DFT results

At the B2GP-PLYP-D3(BJ)//ωB97X-D3(BJ) level, the gas-phase dissociation c-C5F8 → C5F7 (SMILES F[C]1C(F)=C(F)C(F)(F)C1(F)F) + F (parent molecule: octafluorocyclopentene) (remark: not checked against measurements) shows a BDE(0 K) of 4.48 eV.
At the CCSD(T)//ωB97X-D3(BJ) level, the gas-phase dissociation InH(NEtMe) → InH + NEtMe (remark: not checked against measurements) shows a BDE(0 K) of 1.11 eV.
At the B2GP-PLYP-D3(BJ)//ωB97X-D3(BJ) level, the gas-phase dissociation BMeI → BI + CH3 (remark: not checked against measurements) shows a BDE(0 K) of 3.06 eV.
At the PBE0-D3(BJ)//ωB97X-D3(BJ) level, the gas-phase dissociation GeMe3(CH2Ph) → GeMe2(CH2Ph) + CH3 (remark: not checked against measurements) shows a BDE(0 K) of 3.31 eV.
According to B2GP-PLYP-D3(BJ)//ωB97X-D3(BJ), the gas-phase dissociation MeOCH2CH2OMe → CH3OCH2CH2 + OCH3 (parent molecule: 1,2-dimethoxyethane) (remark: not checked against measurements) has a BDE(0 K) of 3.50 eV.
At the B2GP-PLYP-D3(BJ)//ωB97X-D3(BJ) level, the gas-phase dissociation BCl2(NCO) → BCl(NCO) + Cl (remark: not checked against measurements) shows a BDE(0 K) of 5.01 eV.
At the PBE0-D3(BJ)//ωB97X-D3(BJ) level, the splitting of NH(g) into atomic nitrogen and atomic hydrogen (remark: not checked against measurements) shows a BDE(0 K) of 3.47 eV.
At the ωB97M-V//ωB97X-D3(BJ) level, the gas-phase dissociation Ta(NtBu)Cl → Ta(NtBu) + Cl (remark: not checked against measurements; spin-contaminated) shows a BDE(0 K) of 4.53 eV.